A (001)-oriented surface of WHgO₄ (space group C2/c, no. 15) (terminated by half a layer of Hg, with 2 O beneath, from the bulk band edges) was studied in hybrid DFT (HSE06), where its CBM depth below vacuum equals 4.3 eV.

A (10-10)-oriented surface of RuBiSbO₆ (space group P-31c, no. 163) (terminated by Sb (out of RuSb), with half a layer of O, half a layer of O, Ru (out of RuSb) and Bi₂O₄ beneath, from the bulk band edges) was studied in hybrid DFT (HSE06), where its CBM depth below vacuum equals 4.5 eV.

A (01-1)-oriented surface of BaRh₂P₄O₁₄ (space group P-1, no. 2) (terminated by O (out of RhO), with Rh (out of RhO) and O beneath, from the bulk band edges) was studied in hybrid DFT (HSE06), where its CBM depth below vacuum equals 3.6 eV.

A (100)-oriented surface of C₁₂H₁₂Dy₂N₂O₁₆ (space group P-1, no. 2) (terminated by H (out of CH₂O), with CH, H (out of HN), H, H, half a layer of O, H, N (out of HN), C (out of CH) and C beneath, from the bulk band edges) was studied in r²SCAN+rVV10 (remark: 4f levels left out), where its CBM depth below vacuum equals 2.1 eV.

A (110)-oriented surface of BeHgS₂ (space group Pna2₁, no. 33) (HgS-terminated, with HgS beneath, from the bulk band edges) was studied in hybrid DFT (HSE06), where its CBM depth below vacuum equals 3.8 eV.

A (100)-oriented surface of Ir₂ZnS₄ (space group Fd-3m, no. 227) (terminated by half a layer of Zn, with 2 S beneath, from the bulk band edges) was studied in DFT (r2SCAN), where its CBM depth below vacuum equals 4.0 eV.

Within hybrid DFT (HSE06), the (210) surface of BaSr3O4 (space group Pm-3m) (ending in BaO (out of BaSrO2) over Sr2O2, from the bulk band edges) is found to have a CBM depth below vacuum of -0.5 eV.

The (20-1) surface of V2Te3 (space group C2/m) (ending in Te over Te and Te, from the bulk band edges) was studied in r²SCAN+rVV10, where its CBM depth below vacuum equals 4.7 eV.

Within hybrid DFT (HSE06), the (010) surface of BaAl2O4 (space group P212121) (ending in Ba2O2 over 2 Al, from the bulk band edges) is found to have a CBM depth below vacuum of 0.2 eV.

The (100) surface of titanite-type CaGe2O5 (space group C2/c) (ending in O over O and CaGe2O, from the bulk band edges) was studied in hybrid DFT (HSE06), where its CBM depth below vacuum equals 3.4 eV.

Within DFT (r2SCAN), a (110)-oriented surface of Fe₈Ba₆S₁₅ (space group I4/m, no. 87) (Ba₂S-terminated, with S beneath, from the bulk band edges) is found to have a CBM depth below vacuum of 2.3 eV.

Within hybrid DFT (HSE06), the (01-111) surface of rhombohedral Bi2Te3 (space group R-3m) (ending in Te (out of BiTe) over Bi (out of BiTe) and Te, from the bulk band edges) is found to have a CBM depth below vacuum of 4.3 eV. Measurements on Bi2Te3 (R-3m) find an electron affinity of 5.2 eV.